AgZnInSe3 (space group Cm), Sn on In's site by r2SCAN+rVV10 with HSE06 band edges → number of unpaired electrons in the +1 charge state 0.00, number of unpaired electrons in the 0 charge state 1
Cu2ZrTe3 (space group C2/m), Cu_{Zr} defect by r2SCAN+rVV10 with HSE06 band edges (remark: further charges may be stable) → number of unpaired electrons in the -2 charge state 1
Ba2Sc2(B2O5)(BO3)2 (space group C2/c), Zr_{Sc} defect, site 4c at 0.25 0.25 0 by r2SCAN with HSE06 band edges (remark: further charges may be stable) → number of unpaired electrons in the +1 charge state 0.00, number of unpaired electrons in the 0 charge state 1
Ag2CdSnSe2S2 (space group Fmm2), N_{S} defect by r2SCAN+rVV10 with HSE06 band edges → number of unpaired electrons in the 0 charge state 1, number of unpaired electrons in the -1 charge state 0.00
Ti2Ir2BiAs (space group Pm), Se_{As} defect, site 1b at 0.62 0.5 0.39 by r2SCAN with HSE06 band edges (remark: further charges may be stable) → number of unpaired electrons in the +1 charge state 0.00, number of unpaired electrons in the 0 charge state 1
Cd2SnSiP4 (space group I-4), V_{Cd} defect, site 2c at 0 0.5 0.25 by r2SCAN with HSE06 band edges → number of unpaired electrons in the -1 charge state 1, number of unpaired electrons in the -2 charge state 0.00
SnPO3F (space group P21/c), N_{O} defect, site 4e at 0.31 0.19 0.54 by r2SCAN+rVV10 with HSE06 band edges → number of unpaired electrons in the +1 charge state 0.00, number of unpaired electrons in the 0 charge state 1, number of unpaired electrons in the -1 charge state 0.00
AgMg2AlTe4 (space group I-42m), Mg_{Al} defect by r2SCAN+rVV10 with HSE06 band edges → number of unpaired electrons in the 0 charge state 1, number of unpaired electrons in the -1 charge state 0.00
MoO3-II (space group P21/m), C_{O} defect, site 2e at 0.23 0.25 0.45 by r2SCAN+rVV10 with HSE06 band edges → number of unpaired electrons in the +4 charge state 0.00, number of unpaired electrons in the +3 charge state 1, number of unpaired electrons in the +2 charge state 0.00, number of unpaired electrons in the +1 charge state 1
Mg3Si6P8 (space group P4332), Ge_{P} defect, site 8c at 0.35 0.35 0.35 by r2SCAN with HSE06 band edges → number of unpaired electrons in the +1 charge state 0.00, number of unpaired electrons in the 0 charge state 1, number of unpaired electrons in the -1 charge state 0.00
Cu2InAlSe4 (space group I-4), V_{In} defect by r2SCAN with HSE06 band edges (remark: further charges may be stable) → number of unpaired electrons in the 0 charge state 1, number of unpaired electrons in the -2 charge state 1, number of unpaired electrons in the -3 charge state 0.00
RuPSe (space group P21/c), Cl on Se's site by r2SCAN with HSE06 band edges → number of unpaired electrons in the +1 charge state 0.00, number of unpaired electrons in the 0 charge state 1, number of unpaired electrons in the -1 charge state 0.00
Ag2CdSnS4 (space group I-42m), Cd_{Sn} defect by r2SCAN+rVV10 with HSE06 band edges → number of unpaired electrons in the 0 charge state 2, number of unpaired electrons in the -1 charge state 1, number of unpaired electrons in the -2 charge state 0.00
BaCa(CO3)2 (space group P21/m), Ba vacancy by r2SCAN with HSE06 band edges (remark: further charges may be stable) → number of unpaired electrons in the -1 charge state 1, number of unpaired electrons in the -2 charge state 0.00
K2LiAlP2 (space group Ibam), Al_{Li} defect by r2SCAN with HSE06 band edges → number of unpaired electrons in the +2 charge state 0.00, number of unpaired electrons in the +1 charge state 1
ilmenite-type CaSnO3, Cr_{Sn} defect by r2SCAN with HSE06 band edges → number of unpaired electrons in the +2 charge state 0.00, number of unpaired electrons in the +1 charge state 1, number of unpaired electrons in the 0 charge state 2, number of unpaired electrons in the -1 charge state 3
K2TeI6 (space group P21/c), V_{I} defect, site 4e at 0.16 0.0 0.25 by r2SCAN+rVV10 with HSE06 band edges → number of unpaired electrons in the +1 charge state 0.00, number of unpaired electrons in the 0 charge state 1, number of unpaired electrons in the -1 charge state 0.00
La2Ag2O2TeSe (space group P4mm), V_{Ag} defect by r2SCAN with HSE06 band edges (remark: further charges may be stable) → number of unpaired electrons in the 0 charge state 1, number of unpaired electrons in the -1 charge state 0.00
CuAu-I GaAlAs2, As_{Al} defect by r2SCAN with HSE06 band edges → number of unpaired electrons in the +2 charge state 0.00, number of unpaired electrons in the +1 charge state 1, number of unpaired electrons in the 0 charge state 0.00
TbBi2O4Br (space group P4/mmm), Se_{Br} defect by r2SCAN with HSE06 band edges (remark: further charges may be stable) → number of unpaired electrons in the 0 charge state 1, number of unpaired electrons in the -1 charge state 0.00
SrGeTeO6 (space group P312), V_{Ge} defect by r2SCAN with HSE06 band edges → number of unpaired electrons in the -4 charge state 0.00
Al2GeSe (space group I-42d), Ge on Al's site by r2SCAN with HSE06 band edges → number of unpaired electrons in the +1 charge state 0.00, number of unpaired electrons in the 0 charge state 1, number of unpaired electrons in the -1 charge state 0.00
Cd4TeSe3 (space group P-43m), Se_{i} defect by r2SCAN+rVV10 with HSE06 band edges → number of unpaired electrons in the +2 charge state 0.00, number of unpaired electrons in the +1 charge state 1, number of unpaired electrons in the 0 charge state 0.00
BaZrO3 (space group R-3c), La_{Ba} defect by r2SCAN with HSE06 band edges (remark: further charges may be stable) → number of unpaired electrons in the +1 charge state 0.00, number of unpaired electrons in the 0 charge state 1
MgZn7Se8 (space group F-43m), Ti_{Mg} defect by r2SCAN with HSE06 band edges (remark: further charges may be stable) → number of unpaired electrons in the +2 charge state 0.00, number of unpaired electrons in the +1 charge state 1, number of unpaired electrons in the 0 charge state 2
Mg2CdS3 (space group Fdd2), Li_{Mg} defect, site 8a at 0 0 0.5 by r2SCAN with HSE06 band edges → number of unpaired electrons in the +1 charge state 0.00, number of unpaired electrons in the 0 charge state 1, number of unpaired electrons in the -1 charge state 0.00
pyrite-type PtP2 (space group Pa-3), V_{P} defect by r2SCAN with HSE06 band edges → number of unpaired electrons in the +1 charge state 0.00, number of unpaired electrons in the 0 charge state 1, number of unpaired electrons in the -3 charge state 2
B1 BaSe, Ba_{i} defect by r2SCAN+rVV10 with HSE06 band edges (remark: further charges may be stable) → number of unpaired electrons in the +2 charge state 0.00, number of unpaired electrons in the +1 charge state 1
AgIn2PSe2 (space group I-4m2), O_{P} defect by r2SCAN+rVV10 with HSE06 band edges (remark: further charges may be stable) → number of unpaired electrons in the 0 charge state 1
Sc3GaO6 (space group R-3), O_{i} defect by r2SCAN with HSE06 band edges (remark: further charges may be stable) → number of unpaired electrons in the +1 charge state 1, number of unpaired electrons in the 0 charge state 0.00, number of unpaired electrons in the -2 charge state 0.00
1T-HfSe2 (space group P-3m1), Nb_{Hf} defect by r2SCAN+rVV10 with HSE06 band edges → number of unpaired electrons in the +1 charge state 0.00, number of unpaired electrons in the 0 charge state 1, number of unpaired electrons in the -1 charge state 2
Rb2NaAl6F21 (space group C2), vanadium substituting for Al, site 4c at 0.19 0.22 0.31 by r2SCAN with HSE06 band edges (remark: By its imaginary polar vibration the perfect crystal would distort at 0 K, and these numbers are for the undistorted form) → number of unpaired electrons in the +2 charge state 0.00, number of unpaired electrons in the +1 charge state 1, number of unpaired electrons in the 0 charge state 2, number of unpaired electrons in the -1 charge state 3